| formula | case | theory | result |
|---|---|---|---|
| aqueous [Fe(C2H8N2)(H2O)4]²⁺ ion | octahedral, quintet, ligand bound by 2 amine N; ligand, in any protonation state: ethylenediamine | B3LYP-D4/C-PCM with 12 explicit outer waters | average distance from iron to the coordinated amino nitrogen 2.194 Å; average Fe–O distance to the coordinated water molecules 2.205 Å; hydrogen-bond number N_HB (donor: solute, acceptor: outer waters) 9; number of hydrogen bonds accepted from outer-sphere water molecules 4 |
| [Fe(NH2OH)(OH)(H2O)4]+ in water | octahedral, quintet, ligand bound by 1 amine N, protonated at O on N; ligand, in any protonation state: hydroxylamine | B3LYP-D4/C-PCM with 12 explicit outer waters | average distance from iron to the coordinated amino nitrogen 2.258 Å; mean iron–oxygen distance for coordinated OH⁻ 2.024 Å; average Fe–O distance to the coordinated water molecules 2.217 Å; hydrogen-bond number N_HB (donor: solute, acceptor: outer waters) 9; number of hydrogen bonds accepted from outer-sphere water molecules 7 |